Simulation summary

* clean Si(001)-2×1, gain peak (mostly the Ge-H stretch of GeH bonded to B, Ge and two Si) in the infrared difference spectrum (after less before, reacting groups only, field normal to the surface, 20 cm-1 line width) of the step BH3(g) → BH2* + H* (at the two atoms of one dimer (bare Ge and bare Ge)), 2.4 nm² cell: r2SCAN+rVV10 (remark: not checked against measurements; this method's intensities are noisy on Si and Ge, and weak ones by twofold or more; the product may have lower forms) per-cell gain in infrared absorption intensity, given as that of one equally tall line 10 km/mol
* α-cristobalite SiO2(101) with a single-silanol density of 4.9 nm⁻², gain peak (mostly the bend of OH bonded to Hf and Si) in the infrared difference spectrum (after less before, reacting groups only, field normal to the surface, 20 cm-1 line width) of the step O-H* + HfCl4 → O-HfCl3* + HCl, 1.6 nm² cell: r2SCAN+rVV10 (remark: not checked against measurements; the product may have lower forms) per-cell gain in infrared absorption intensity, given as that of one equally tall line 130 km/mol